First-principles data

[r2SCAN+rVV10] unsupported (110) nanosheet comprising 8 cationic layers of m-Hf0.5Zr0.5O2 (P21/c), Hf planes alternating with Zr planes, each surface with 1 excess O bound as peroxo species per 38 Å² cell (remark: not checked against measurements): deviation of the cation interplanar spacing d_1,2 from its bulk value (planes indexed from the higher-vacuum-level surface) = -18.4 %, deviation of the cation interplanar spacing d_2,3 from its bulk value (planes indexed from the higher-vacuum-level surface) = 7.4 %, deviation of the cation interplanar spacing d_3,4 from its bulk value (planes indexed from the higher-vacuum-level surface) = -4.5 %, deviation of the cation interplanar spacing d_4,5 from its bulk value (planes indexed from the higher-vacuum-level surface) = 2.6 %, deviation of the cation interplanar spacing d_5,6 from its bulk value (planes indexed from the higher-vacuum-level surface) = -4.4 %, deviation of the cation interplanar spacing d_6,7 from its bulk value (planes indexed from the higher-vacuum-level surface) = 7.2 %
[HSE06 on r2SCAN geometries] amorphous Ga-Zn oxide (Ga:Zn = 1:5), O atom (bonded to 2 Ga and 1 Zn; 2.54 Å from the defect) at an O vacancy holding one H (charge -1; as H on metal; the missing O was bonded to 1 Ga and 3 Zn; nearest metals Ga at 1.6 Å, Zn at 1.8 Å, Zn at 2.1 Å, Zn at 2.7 Å and Ga at 3.2 Å) (remark: such values missed their lab check; a learned potential made the glass; metals trap two of the electrons, and in HSE06 such forms are almost never as stable as charge +1): ¹⁷O C_Q = 4.81 MHz
[r2SCAN] amorphous 2:3:1 indium-gallium-zinc oxide, Ga atom (with a share of the trapped electrons; neighbours O at 1.88, 1.88 and 2.07 Å; nearest metal In at 2.72 Å; 1.45 Å from the defect) at an O vacancy (charge 0; the missing O was bonded to 2 In and 1 Ga; nearest metals Ga at 1.5 Å, In at 2.4 Å, In at 2.5 Å, Zn at 2.9 Å and Ga at 2.9 Å) (remark: a learned potential made the glass): increase in s-electron count within the atomic sphere relative to the same atom without the defect = 0.13
[CCSD(T)//ωB97X-D3(BJ)] gas-phase oxidative addition of PH3 to PtCl2(CO)2 to form PtH(PH2)Cl2(CO)2 (remark: the same calculation in ωB97M-V missed its lab check on transition metals' reaction enthalpies): enthalpy of reaction at 298 K = 66.0 kJ mol⁻¹
[ωB97M-V//ωB97X-D3(BJ)] gaseous SbH2(NHtBu), name: (tert-butylamido)dihydridoantimony (remark: the ion is at best metastable): change in cation energy upon geometry optimization from the neutral structure = -0.67 eV
[r2SCAN+rVV10] H/Ge(111) at a coverage of one H on every top-layer Ge atom, etch step (*Ge)GeBr3 + H2O(g) → *GeH + GeBr3(OH)(g) (H2O breaking the last Ge-Ge back bond), lateral cell size: 1.25 nm²: μ⊥(TS) − μ⊥(initial surface) per cell, positive toward the vacuum = 0.64 e Å, net charge on the reacting O atom at the transition state from Hirshfeld population analysis = -0.16 e, net charge on the reacting H atom at the transition state from Hirshfeld population analysis = 0.07 e, shift in the out-of-plane dipole per cell relative to the pre-step surface (positive toward vacuum, after reaction and loss of any volatile product) = 0.41 e Å
[HSE06] beta-Ga2O3 (C2/m), complex of a missing Ga atom and Ga-site Ti, lowest-energy configuration for each charge state (remark: not checked against measurements): Ω_rel at q = 0 = -3.2 Å3
[r2SCAN+rVV10//rev-vdW-DF2] reaction Ti(N(CH3)2)3(Cp)* → Ti(CH3NCH2)(N(CH3)2)2(Cp)* + H* on Si-terminated C54-TiSi2(111) precovered with 3.3 N(CH3)2 per nm², periodic surface cell of 1.82 square nanometres (remark: the same calculation in rev-vdW-DF2 missed its lab check on clean surfaces' barriers; the surface itself rearranges): activation barrier relative to the adsorbed reactant = 1.57 eV, apparent activation barrier, referenced to the gas-phase reactant = 0.81 eV